Computed values

compound	symmetry	case	theory	result
orthorhombic trinickel aluminide (Ni₃Al)	Pmmn, No. 59	(001) facet, 4.3 Å film	DFT (PBEsol)	density of electronic states g(E) within roughly 0.2 eV on either side of the Fermi level 1.371 states/eV per atom
cubic MgHfZn₂	Fm3̄m, No. 225	cadmium on the magnesium site, 1 in 8	r²SCAN+SOC	substitutional energy 0.4 eV